Calculated properties

Formula & Case & Functional & Remark & Zinc-67 quadrupolar coupling C_Q [MHz] \\
\hline
InGaZnO4 (amorphous, low density, 5.53 g/cm³) & Zn atom (bonded to 4 O at 1.92 to 2.22 Å), pristine, quenched model 2 & r2SCAN with semicore states & such values missed their lab check; a learned potential made the glass & -27.1 \\
amorphous indium gallium zinc oxide with an atomic ratio of In:Ga:Zn = 1:1:2 & Zn atom (bonded to 3 O; to 4 O without the defect; 2.50 Å from the defect) at an O vacancy holding one H (charge +1; as H on metal; the missing O was bonded to 1 In and 3 Zn; nearest metals Zn at 1.8 Å, In at 2.1 Å, Zn at 2.3 Å, Zn at 2.5 Å and Zn at 3.6 Å) & HSE06 on r2SCAN geometries & such values missed their lab check; a learned potential made the glass & 48.6 \\